Simulation summary

With vdW-DF, we obtain for nickel oxide (NiO) (space group R-3m) (+3.6% [1-100]/[0001] shear strain) a maximum local spin moment of 1.317 Bohr magnetons. Experimentally, unstrained NiO (rhombohedral, R-3m) has an ordered moment of 2 μB (for Ni, neutron diffraction).
Calculations on orthorhombic LuCrO<sub>3</sub> with PBE+U (remark: not the ground state) yield a maximum local spin moment of 2.835 Bohr magnetons. Measurements on LuCrO3 (Pnma) find an ordered moment of 2.51 μB (for Cr, 4.2 K).
With HSE06, we obtain for Ba1 Bi1 Fe1 O6 Sr1 (space group F-43m) (at a pressure of 2 GPa) (remark: not the ground state) a maximum local spin moment of 3.123 Bohr magnetons.
With PBE+U, we obtain for As1 Co1 O7 Y2 (space group Imma) a maximum local spin moment of 3.060 Bohr magnetons.
With r2SCAN, we obtain for Fe1 O4 Sb1 (space group F222) (+2.4% biaxial strain in (100), no Poisson relaxation) (remark: doubtful: differences from other cells or methods may come from unequal k-meshes, smearings or other settings) a maximum local spin moment of 3.866 Bohr magnetons.
Calculations on silver iron titanium fluoride (AgFeTi<sub>2</sub>F<sub>11</sub>) (space group C2/m) with PBE+U yield a maximum local spin moment of 3.800 Bohr magnetons.
Calculations on P3-type NaVS<sub>2</sub> with r2SCAN yield a maximum local spin moment of 1.818 Bohr magnetons.
Calculations on Na3V4O8 (space group Pmmn) with r2SCAN yield a maximum local spin moment of 1.730 Bohr magnetons.